Task: estimate the HISS result for a (001)-oriented RhNbO₄ surface (P2/c) (12.8 Å thick film).
Answer: computed band gap 2.76 eV

Q: What does HSE06 give for Pb substituting for P in skutterudite IrP3 (Im-3) (1 in 24)?
A: The ΔE_sub is 3.45 eV.

Task: estimate the HISS result for the (010) surface of K2AgVS4 (Fddd) (12.8 Å film).
Answer: electron affinity (EA) 3.38 eV

Task: estimate the AM05 result for a neutral Nb vacancy in NbRhP (Pnma) (24-atom simulation cell, with respect to the elemental phases) (remark: doubtful: it includes the strain energy of another functional's geometry).
Answer: E_f 2.04 eV

Q: What does r2SCAN give for the (11-20) surface of Mg2NiSi (P63/mmc) (4.1 Å film)?
A: The surface energy is 1.14 J/m2.

Task: estimate the PBEsol result for a Sn substitutional on In in Cu₃In (P6₃/mmc) (1 out of 6).
Answer: ΔE_sub -0.09 eV

Task: estimate the WC result for Sb₄SiSe₄S₄ (Imm2) (remark: doubtful).
Answer: average electron effective mass 0.25 mₑ

Task: estimate the HSE06 result for Bi substituting for Te (site 2 of 3) in Cd4HgSe2Te3 (Cm) (1 in 9) (remark: doubtful: it includes the strain energy of another functional's geometry).
Answer: ΔE_sub 1.63 eV

Q: What does HSE06 give for Y₃MnAl₃SiGe (P6̄)?
A: The computed band gap is 0.00 eV.

Q: What does PBEsol give for In substituting for Ti (6-fold site) in TiO (P-62m) (1 in 18)?
A: The electronic density of states near the Fermi level (within about 0.4 eV) is 0.172 states/eV per atom.

Q: What does r2SCAN give for a (100)-oriented HfSi₂C₃ surface (Imm2) (9.6 Å thick film)?
A: The electron affinity (EA) is 3.21 eV.

Task: estimate the HSE12s result for Co substituting for Pd in MnFe3PdNi (Pm) (1 in 6) (remark: doubtful: a reported test of magnetic order or of stability may not show what is said of it).
Answer: net spin magnetisation per cell 91.57 Bohr magnetons and largest atomic spin magnetic moment 4.141 Bohr magnetons

Q: What does r2SCAN give for Sr₃PbSb₂O (I4mm)?
A: The directional harmonic mean hole mass ⟨1/mh*⟩⁻¹ is 0.231 mₑ and the mixing energy relative to Sr₄Sb₂O and Pb₄Sb₂O in the I4mm structure is -64.71 meV/atom.

Q: What does r2SCAN give for a Si substitutional on Al in Ti₃ZnAl₂ (P4/mmm) (1 out of 18)?
A: The a-axis length is 2.792 Å, the c-axis length is 12.06 Å, the average distance from the dopant site to its 12 nearest neighbors is 2.794 Å and the change in average atomic volume is -0.467 %.

Q: What does PBEsol give for a (0001)-oriented Co₄Ni₃ surface (P6₃/m) (5.9 Å thick film)?
A: The electronic density of states near the Fermi level (within about 0.2 eV) is 1.115 states/eV per atom, the spin polarization near the Fermi level is -74.89 % and the largest atomic spin magnetic moment is 1.786 Bohr magnetons.

Q: What does HSE06 give for LuSc₃In₂F₁₄ (Imm2)?
A: The optical absorption threshold at 10 per micron is 5.796 eV, the reflectivity R(λ = 589 nm) is 6.001 %, the refractive index at 589 nm is 1.649, the extinction coefficient κ (λ = 589 nm) is 0.000, the refractive index at 193 nm is 2.171 and the extinction coefficient κ (λ = 193 nm) is 0.752.

Task: estimate the rMS-RPBEl result for a Cu substitutional on Ni (site 1 of 4) in Co₂PtNi₉ (P4/mmm) (dopant: Cu, 11.1%).
Answer: electronic density of states near the Fermi level (within about 0.4 eV) 1.091 states/eV per atom, spin polarization near the Fermi level -65.07 %, net spin magnetisation per cell 9.333 Bohr magnetons and largest atomic spin magnetic moment 1.904 Bohr magnetons

Q: What does HISS give for the (110) surface of AgAt (F-43m) (9.4 Å film)?
A: The computed min. direct gap is 2.525 eV.

Q: What does r2SCAN give for In₅AlP₄Sb₂ (Cm)?
A: The formation energy from the elements is -0.31 eV atom⁻¹.

Q: What does r2SCAN give for a Sc substitutional on Mg (site 1 of 2) in Mg₂SiO₄ (magnesium orthosilicate) (P3̄m1) (1 out of 8)?
A: The ΔE_sub is 0.11 eV.

Q: What does SevenNet-0 (machine-learned potential) give for Ba2MgGa2As4 (C2/m)?
A: The incompressibility is 38 GPa.

Q: What does HSE06 give for a Mo substitutional on Al in chalcopyrite copper aluminum sulfide (I4̄2d) (1 out of 8)?
A: The computed widest gap in the density of states around EF is 1.340 eV, the computed energy gap between occupied and unoccupied states is 1.340 eV, the net spin magnetisation per cell is 1 Bohr magnetons and the largest atomic spin magnetic moment is 0.688 Bohr magnetons.
In experiments on undoped CuAlS2 (chalcopyrite, I-42d), the band gap is 3.5 eV (direct).

Task: estimate the PET-MAD-S 1.6 (machine-learned potential) result for Au₂AgZn (R3̄m).
Answer: average volume per atom 16.9 Å3/atom

Task: estimate the r2SCAN+rVV10 result for CoNi₆Ge₄ (P3m1).
Answer: electronic density of states near the Fermi level (within about 0.4 eV) 0.546 states/eV per atom